formula	space group	theory	energy relative to the P-6m2 order with 15% unlike pairs [meV/atom]
Nb₂S₃Se	P3m1	PBE+D3(BJ)	-4.464